Simulation summary

RbKNa2O2 (P-3m1) by r2SCAN => dNN(Na–O) 2.28 Å, dNN(K–Na) 2.91 Å, dNN(Rb–O) 3.10 Å
Y(ClO4)3 (P63/m) by r2SCAN => dNN(Cl–O) 1.41 Å, dNN(Y–O) 2.33 Å